Simulation summary

| crystal | space group | theory | remark | result |
|---|---|---|---|---|
| Mg16Cr7N24Te | Pm | DFT (r2SCAN) | the magnetic order is undecided | largest atomic moment 1.31 μB; magnetisation 0.16 T |
| CaPtZn | Pnma, orthorhombic | r2SCAN+rVV10 | - | net moment 0.00 μB per atom |